Calculated properties

formula, space group, theory, E_form [eV per atom]
cubic Ba₂LuWO₆, "Fm3̄m, No. 225", r2SCAN meta-GGA, -3.13